{"compound": "low-density amorphous structure of InGaZnO4 at 5.53 grams per cubic centimetre", "system": "In atom (with a share of the trapped electrons; neighbours O at 2.14, 2.23 and 2.25 Å; nearest metal Zn at 2.67 Å; 2.87 Å from the defect) at an O vacancy holding one H (charge -1; as H on metal; the missing O was bonded to 1 In, 1 Ga and 1 Zn; nearest metals Zn at 1.8 Å, In at 2.4 Å, Ga at 2.8 Å, In at 2.9 Å and Zn at 3.0 Å)", "method": "HSE06 ΔSCF on r²SCAN geometries", "remark": "not checked against measurements; a learned potential made the glass; metals trap two of the electrons, and in HSE06 such forms are almost never as stable as charge +1; includes a lasting rearrangement of the glass; without the cell's charged background, about 0.2 eV higher per unit of positive charge", "In 3d core-level binding energy shift relative to the In average in the defect-free film [eV]": -0.60}